Computed values

Q: What does GGA-PBE give for rhombohedral YLuO3 (R3c)?
A: The electron effective mass m* is 0.45 m₀.